Computed values

crystal & symmetry & functional & result \\
\hline
LaMgNi8B2 & P6/mmm & r²SCAN & PDOS(E$_F$) of lanthanum 5d orbitals per eV per atom of La 0.15; PDOS(E$_F$) of lanthanum 4f orbitals per eV per atom of La 0.033; PDOS(E$_F$) of nickel 3d orbitals per eV per atom of Ni 0.28; PDOS(E$_F$) of boron 2p orbitals per eV per atom of B 0.11 \\
Li$_2$Pd$_5$Sn & I4/mmm, #139 & r²SCAN & PDOS(E$_F$) of palladium 4d orbitals per eV per atom of Pd 0.30; PDOS(E$_F$) of tin 5s orbitals per eV per atom of Sn 0.060; PDOS(E$_F$) of tin 5p orbitals per eV per atom of Sn 0.35 \\